Relaxed structures from a DFT study of the reaction Al-O + HBr → Al-Br + H-O of one molecule with one Al-O bond in amorphous Al3O3N

They can include metastable forms, forms that only their symmetry keeps from distorting, and reference structures, such as a clean host or a free molecule. Many lattices were held, and may come from another functional. Learned potentials proposed many of the starting structures, and made any amorphous part.

A cell of the film after the reaction (48 Al, 1 Br, 1 H, 16 N and 48 O atoms), relaxed in r2SCAN+rVV10:
114
Lattice="10.8304 -0.0225 -0.1457 -0.0193 10.6242 0.0151 -0.1452 0.0149 10.4436" pbc="T T T"
Al 6.677 0.968 -0.008
Al 3.466 6.388 -0.029
Al 8.265 7.191 -0.021
O 9.444 3.354 0.119
O 7.501 5.497 0.145
Al 2.174 9.104 0.14
Al 9.123 10.314 0.09
Al 0.536 5.953 0.419
O 3.711 8.212 0.364
Al 1.432 1.241 0.508
O 9.358 8.599 0.477
O 6.853 2.602 0.66
O 1.105 7.565 0.686
O 5.414 10.56 0.692
N 6.542 7.837 0.773
Al 5.905 5.931 0.93
O 8.161 0.554 1.273
Al 3.875 0.84 1.329
O 4.499 2.522 1.447
N 4.135 5.683 1.606
O 1.456 9.677 1.696
Al -0.028 8.582 1.797
Al 9.901 3.697 1.857
O 0.119 5.169 1.946
O 2.253 1.654 2.074
Al 3.714 3.994 2.202
O 6.407 4.637 2.156
H 7.381 4.515 2.314
Al 6.035 2.862 2.385
Al 6.643 8.28 2.537
O 10.014 9.817 2.719
Br 8.317 6.675 2.788
O 3.974 10.281 2.752
Al 8.513 0.092 2.882
O 0.001 2.533 3.007
N 8.556 3.639 3.15
O 2.189 4.3 3.099
Al 2.49 9.289 3.079
Al 1.25 6.007 3.161
Al 4.106 6.551 3.215
O 0.073 7.436 3.168
Al 1.691 2.618 3.446
N 2.578 7.476 3.439
N 7.049 9.736 3.53
O 4.71 3.525 3.613
O 5.537 7.474 3.623
O 6.295 1.569 3.712
Al 5.361 10.567 3.823
Al 9.614 2.571 4.229
O 9.361 0.826 4.392
O 1.583 10.052 4.414
Al 10.6 10.055 4.427
Al 10.022 7.09 4.504
Al 8.043 4.656 4.582
N 4.021 5.864 5.013
O 0.927 6.043 5.061
O 2.214 2.213 5.196
Al 4.926 4.299 5.152
O 6.522 5.245 5.178
Al 2.558 6.907 5.234
N 9.407 8.712 5.16
Al 7.678 9.392 5.236
O 9.307 5.673 5.28
O 10.654 3.368 5.423
Al 5.647 6.815 5.441
N 4.405 10.516 5.437
Al 6.617 1.855 5.492
O 7.962 3.071 5.678
Al 3.767 1.56 5.93
O 6.396 8.391 5.949
Al 2.421 9.915 6.062
N 5.124 2.772 6.26
N 7.139 0.254 6.355
Al -0.05 5.108 6.42
Al 1.071 2.673 6.575
N 2.728 8.155 6.553
O 0.611 9.968 6.605
Al 10.13 8.722 6.797
Al 5.579 9.809 6.766
O 5.32 6.554 7.238
O 2.921 0.703 7.292
Al 8.183 3.513 7.4
O 1.312 4.242 7.42
N -0.111 7.062 7.416
O 9.49 4.645 7.618
O 0.351 1.7 7.825
Al 4.08 7.671 7.81
Al 8.155 0.406 7.861
Al 1.517 7.722 7.947
O 9.461 9.87 7.92
Al 5.191 3.036 8.168
O 8.701 2.061 8.252
Al 9.382 6.283 8.267
N 6.771 4.049 8.442
N 4.801 9.305 8.441
Al 0.311 10.631 8.428
Al 6.309 5.885 8.55
O 7.772 6.997 8.556
O 3.646 3.525 8.707
O 2.809 6.89 8.744
Al 3.876 0.365 8.815
O 5.373 1.417 8.909
O 1.248 9.165 8.947
Al 2.046 3.957 9.063
Al 10.232 2.299 9.302
O 7.543 10.55 9.443
O 5.003 6.071 9.732
N 10.528 0.591 10.03
O 1.043 2.841 10.045
O 9.704 6.215 9.959
Al 7.583 3.818 10.182
N 2.754 0.325 10.272
O 1.87 5.248 10.258
Al 5.154 8.938 10.345

A cell of the film after the gas was taken out (48 Al, 16 N and 48 O atoms), relaxed in r2SCAN+rVV10:
112
Lattice="10.8304 -0.0225 -0.1457 -0.0193 10.6242 0.0151 -0.1452 0.0149 10.4436" pbc="T T T"
Al 6.632 0.875 -0.051
Al 7.511 3.923 -0.008
Al 3.425 6.416 0.016
Al 2.153 9.101 0.149
Al 9.142 10.318 0.12
O 9.328 3.424 0.153
Al 0.526 5.901 0.417
O 3.691 8.229 0.418
Al 1.428 1.272 0.481
O 9.416 8.606 0.485
O 6.904 2.402 0.644
O 5.396 10.474 0.682
O 1.13 7.493 0.755
N 6.664 7.866 0.839
Al 5.96 6.019 0.859
O 8.196 0.446 1.34
Al 3.89 0.828 1.356
O 6.616 4.54 1.533
O 4.586 2.446 1.636
N 4.207 5.72 1.583
O 1.441 9.628 1.712
Al -0.026 8.524 1.831
Al 9.791 3.685 1.878
O 0.115 5.075 1.931
O 2.223 1.604 2.063
Al 3.95 4.008 2.226
Al 6.396 2.956 2.395
Al 6.563 8.369 2.537
O 10.065 9.743 2.798
O 3.999 10.232 2.768
Al 8.565 0.014 2.934
O 10.645 7.228 2.943
O -0.023 2.585 3.029
O 2.338 4.269 3.077
Al 1.222 5.958 3.125
Al 2.5 9.264 3.071
N 8.396 3.487 3.163
Al 4.125 6.523 3.219
Al 1.699 2.632 3.391
N 2.535 7.435 3.429
O 5.153 3.831 3.542
O 5.685 7.313 3.582
N 7.054 9.72 3.579
O 6.277 1.559 3.787
Al 5.354 10.615 3.858
Al 9.595 2.518 4.235
O 9.394 0.782 4.436
O 1.616 10.003 4.424
Al 10.638 10.032 4.506
Al 7.972 4.541 4.602
Al 10.079 7.068 4.568
N 4.038 5.87 5.018
O 0.916 6.019 5.029
O 9.262 5.633 5.06
O 2.191 2.215 5.181
Al 4.992 4.329 5.19
Al 2.558 6.879 5.239
N 9.367 8.667 5.162
O 6.576 5.279 5.296
Al 7.653 9.376 5.287
O 10.607 3.359 5.418
Al 6.575 1.835 5.543
Al 5.662 6.804 5.484
N 4.383 10.513 5.462
O 7.897 3.052 5.76
O 6.336 8.397 5.943
Al 3.72 1.548 5.961
Al 2.446 9.872 6.067
Al 10.723 5.049 6.229
N 5.066 2.775 6.267
N 7.111 0.229 6.397
Al 1.036 2.668 6.565
N 2.75 8.115 6.57
O 0.588 9.925 6.568
Al 10.086 8.707 6.807
Al 5.543 9.79 6.797
O 2.886 0.657 7.308
O 5.341 6.52 7.252
N -0.111 7.04 7.314
O 1.258 4.244 7.413
Al 8.082 3.523 7.495
O 9.385 4.692 7.518
O 0.342 1.684 7.807
Al 8.149 0.404 7.88
Al 4.095 7.583 7.897
Al 1.499 7.717 7.92
O 9.465 9.883 7.915
Al 5.143 3.029 8.198
Al 9.384 6.306 8.203
O 8.683 2.058 8.263
Al 0.315 0.019 8.417
O 7.856 7.19 8.39
N 6.672 4.049 8.531
N 4.783 9.264 8.465
Al 6.389 5.946 8.586
O 3.594 3.502 8.741
Al 3.852 0.317 8.828
O 2.737 6.885 8.783
O 5.335 1.374 8.886
O 1.2 9.145 8.954
Al 1.996 3.959 9.065
Al 10.133 2.324 9.372
O 7.562 10.493 9.457
O 4.995 6.378 9.688
O 9.759 6.271 9.881
N 10.516 0.609 10.037
O 0.961 2.87 10.042
O 7.363 5.747 10.235
N 2.739 0.323 10.284
O 1.88 5.221 10.289
Al 8.182 7.335 10.28
Al 5.155 8.857 10.34
